First-principles data

WVS₄ (P6̄m2, hexagonal) by hybrid DFT (HSE06) -> maximum local spin moment 1.127 μB
ordered Hf₀.₂Zr₀.₈N (I4/m, tetragonal), V_Zr×, 30-atom cell, from the pure elements by MACE-MPA-0 (machine-learned potential) -> defect formation energy 2.59 eV
Al2AsSb (P2), Si substituting for Al (site 2 of 2), 1 in 12 by DFT-PBEsol -> energy of substitution 1.46 eV
MnCoB₄ (Pmm2, orthorhombic), (110) slab, 9.4 Å film by DFT-PBEsol (remark: doubtful) -> E_surf 2.65 J m⁻²
CdSbS₂Br (C2/m, monoclinic), Bi_Cd (next to 4 Br and 2 S), 1 in 6 by DFT-PBEsol -> energy of substitution 1.36 eV
SnF₄ (I4/mmm, tetragonal), sheet, 1 layer by r2SCAN+rVV10 -> electron affinity χ 6.13 eV
K3TaO8 (I-42m), neutral O vacancy (5-fold site), 24-atom cell, from the pure elements by r2SCAN+rVV10 (remark: doubtful: it includes the strain energy of another functional's geometry) -> defect formation energy 0.09 eV
Cd4S3Se (Pmm2), Mn substituting for Cd (next to 4 S), 1 in 16 by PET-OMat-S (machine-learned potential) -> energy of substitution 0.19 eV
ordered CdS₀.₆Se₀.₄ (R3m, rhombohedral) by PBE+D3(BJ) -> calculated bandgap energy 0.76 eV
4H-ZnS (P6₃mc, hexagonal), V_S× (site 1 of 2), 32-atom cell by DFT-PBEsol -> calculated largest eigenvalue gap in the neighborhood of the Fermi level 1.664 eV, calculated gap between the highest occupied and lowest unoccupied levels 1.664 eV [observed: undoped ZnS (4H, P63mc): band gap = 3.85 eV]
Ni₆MnSe₈ (Fm3̄m, cubic), V_Se× (6-fold site), 30-atom cell by DFT-PBEsol (remark: doubtful) -> total magnetization of the cell 5.188 μB
BaCd₂P₂ (P3̄m1, trigonal) by SevenNet-0 (machine-learned potential) -> ΔEf -0.62 eV per atom
Li₈SnO₆ (R3̄, rhombohedral), Pb_Li (3-fold site), 6.25% Pb by DFT-PBE -> total magnetization of the cell 1 μB, maximum local spin moment 0.387 μB
GaAlAs2 (R3m), neutral Ga interstitial, 32-atom cell by vdW-DF-cx -> calculated gap between the highest occupied and lowest unoccupied levels 0.000 eV
TaNbO₅ (Pmc2₁, orthorhombic), V_Ta×, 28-atom cell by DFT-PBEsol -> average outward relaxation of the first-neighbor shell around the defect 0.098 angstrom, maximum change in position of a host atom 0.545 angstrom
ordered Zr₀.₅Ti₀.₅N (R3̄m, rhombohedral), (112̄0) slab, 7.8 Å film by DFT (LDA) -> E_vac − EF 2.73 eV